| compound | symmetry | method | E_form [eV/atom] |
|---|---|---|---|
| TaCuGa₂ | P4/mmm | DFT (PBEsol) | -0.21 |